TiW4 [#87]; r2SCAN+D3(BJ)-ATM+SOC; density of states within about 0.2 eV of the Fermi level: 0.571 states/eV per atom
BiLaNdO2 [#123]; GGA-PBEsol; density of states within about 0.2 eV of the Fermi level: 1.547 states/eV per atom; spin polarisation near the Fermi level: 90.35 %; largest spin moment on one atom: 2.900 μB
distrontium nitride (Sr2N) [#166], cell parameters taken from Ca2N; r²SCAN; density of states within about 0.2 eV of the Fermi level: 0.324 states/eV per atom; mean Fermi velocity: 4.516 10⁵ m/s
L21 CuNi2Sn, +4.5% shear deformation between [110] and [001]; HSEsol; density of states within about 0.2 eV of the Fermi level: 0.356 states/eV per atom; mean Fermi velocity: 9.241 10⁵ m/s; energy relative to the unstrained cell: 8.505 meV/atom; shear stress: 4.803 GPa
Hg4Se5Zn [#166]; LDA; density of states within about 0.2 eV of the Fermi level: 0.422 states/eV per atom
CoHfSi2Zr [#119]; PBEsol+SOC; density of states within about 0.2 eV of the Fermi level: 0.816 states/eV per atom; largest spin moment on one atom: 0.747 μB; largest orbital moment on one atom, in size: 0.035 μB
RuSi2Zr6 [#189]; SCAN; density of states within about 0.2 eV of the Fermi level: 1.067 states/eV per atom
MoNbS4 [#187]; rev-vdW-DF2; density of states within about 0.2 eV of the Fermi level: 0.457 states/eV per atom
Cd5S2Se3 [#139]; WC; density of states within about 0.2 eV of the Fermi level: 0.233 states/eV per atom
Al4Nb3 [#139]; r²SCAN; density of states within about 0.2 eV of the Fermi level: 0.675 states/eV per atom
Au2Ni7 [#189]; BLYP; density of states within about 0.2 eV of the Fermi level: 1.849 states/eV per atom; spin polarisation near the Fermi level: -81.25 %; largest spin moment on one atom: 0.759 μB
Ga4Ta3 [#71]; r²SCAN; density of states within about 0.2 eV of the Fermi level: 0.442 states/eV per atom